Computed values

[HSE] tetragonal Pd2AgGa (#123): density of states N(E) averaged over approximately EF ± 0.2 eV = 0.243 states/eV per atom, average electron speed at the Fermi level = 10.38 10⁵ m/s
[r²SCAN] tetragonal Ti4TaRu5 (110) surface (#123), 4.3 Å thin film (remark: doubtful): density of states N(E) averaged over approximately EF ± 0.2 eV = 0.613 states/eV per atom
[optPBE-vdW] hexagonal La2Pd2SiAs (11-20) surface (#187), 6.4 Å thin film: density of states N(E) averaged over approximately EF ± 0.2 eV = 0.824 states/eV per atom
[r²SCAN] trigonal PtPd3Te8 (10-10) surface (#164), 10.5 Å thin film: density of states N(E) averaged over approximately EF ± 0.2 eV = 0.325 states/eV per atom